DFT results

formula & system & functional & remark & ⁶⁷Zn C_Q [MHz] & asymmetry parameter η of the electric field gradient tensor \\
\hline
amorphous InGaZnO4 (cooled at 3 K/ps) & Zn atom (bonded to 4 O; 3.15 Å from the defect) at interstitial H (charge -1; as a hydroxyl; nearest metals Ga at 2.4 Å, Zn at 2.5 Å, Zn at 2.6 Å, In at 2.7 Å and In at 2.8 Å) & r²SCAN & such values missed their lab check; a learned potential made the glass; metals trap two of the electrons, and in HSE06 such forms are almost never as stable as charge +1; includes a lasting rearrangement of the glass & -21.2 & 0.25 \\